Simulation summary

Formula; Symmetry; Theory; Result
C12H8CuN4S2; No. 15; r2SCAN+rVV10; theoretical VBM–CBM gap 1.39 eV
Cr1 In1 Mg1 S4; No. 74; r2SCAN; "mh* along b 0.48 m0; hole effective mass along the c axis 3.2 m0; mh* along a 5.5 m0"